Computed values

crystal	symmetry	method	result
hexagonal GeHf4N2Sn	P-6m2, No. 187	r2SCAN	n(Ge 4s) per atom summed over filled states 1.4; centroid of the occupied Ge 4s PDOS (EF = 0) -9.19 eV; n(Ge 4p) per atom summed over filled states 2.8; centroid of the occupied Ge 4p PDOS (EF = 0) -3.43 eV; n(N 2p) per atom summed over filled states 4.0; centroid of the occupied N 2p PDOS (EF = 0) -6.11 eV
tetragonal AgBi3In12	P4/mmm, No. 123	r2SCAN	theoretical energy gap 0.00 eV
monoclinic Ta5Ti	P21/m, No. 11	r2SCAN	3d-projected local density of states at the Fermi level per eV per titanium atom 1.66; 5d-projected local density of states at the Fermi level per eV per tantalum atom 1.08
C12H16CoN6O2S2	P-1	r2SCAN+rVV10 shifted to the HSE06 gap	index of refraction at 36° to the a-axis for a wavelength of 589 nm 1.70; real part of the refractive index at 589 nm with the electric field 33° off the b axis 1.81; index of refraction at 589 nm for light polarized 27° from the c-axis 1.93